At the PBEsol level, Al4SnSb2Te [I-42m, No. 121] shows a volume of 29.6 Å³/atom. According to PBEsol, ScBiS2 [C2/c, No. 15] (-1.6% uniaxial strain along [010]) has a density of states within about 0.2 eV of the Fermi level of 0.133 states/eV per atom and a uniaxial stress, positive in tension of -1.099 GPa. At the mBEEF level, HfTi4VN6 [P4/mmm] (remark: doubtful: it includes the strain energy of another functional's geometry) shows a formation energy of -1.67 eV/atom. According to PBEsol on HSE06 bands with spin–orbit coupling, TiRuAl2 [F-43m, No. 216] has an electron mobility at 300 K (mean over directions) of 224.7 cm²/(V s) and a hole mobility at 300 K (mean over directions) of 135.7 cm²/(V s). According to HISS+SOC, BiSbV2O8 [P2] has a calculated band gap of 3.87 eV. At the SevenNet-l3i5 (machine-learned potential) level, Sn4SiGe3 [Pmm2, No. 25] (remark: without LO-TO splitting) shows a highest zone-center phonon frequency of 318 cm-1. According to HLE17, TiMoS2Te2 [P-6m2, No. 187] has a density of states within about 0.2 eV of the Fermi level of 0.665 states/eV per atom and a largest spin moment on one atom of 0.197 μB. According to BEEF-vdW, In2GaAl3Sb6 [C222] has a hole mass (harmonic mean over directions) of 0.094 m_e. According to HSE06, MgHf4InC2 [P-6m2, No. 187] has a density of states within about 0.2 eV of the Fermi level of 0.333 states/eV per atom. At the PBEsol+DMFT level, FeC2N2Se2 [C2/m] (remark: not the ground state) shows a calculated band gap of 1.66 eV. According to HSE06, Lu3InC6N12 [R3, No. 146] (remark: doubtful) has a mean electron effective mass of 1.83 m_e. According to r2SCAN, Sc4CuPd3 [P4/mmm, No. 123] has a density of 6.625 g/cm³, a mean distance to the nearest neighbour of 2.831 Å, a lattice constant a of 3.284 Å, a lattice constant c of 13.07 Å and a mean distance from the Cu site to its 8 nearest neighbours of 2.821 Å. At the PBEsol+D3 level, RbKGaF5 [Pmmm] shows a calculated band gap of 5.50 eV. According to r2SCAN, ScLiGa2 [R-3m, No. 166] has a phonon-limited resistivity at 300 K of 29.2 μΩ cm. At the PBEsol+DMFT level, manganese copper nitride (Mn3CuN) [P-4m2, No. 115] (on the lattice of Mn3GaN) shows a calculated band gap of 0.00 eV. According to r2SCAN+rVV10, SrPbTeO6 [P312] (+4.5% shear strain between [0001] and [11-20]) has a calculated smallest direct gap of 2.457 eV.